DFT results

[B3LYP] SnSiO4 (F-43m): theoretical minimum direct band gap = 4.867 eV
[SevenNet-l3i5 (machine-learned potential)] InAl2Sb2As (P3m1): cell volume per atom = 30.1 Å³/atom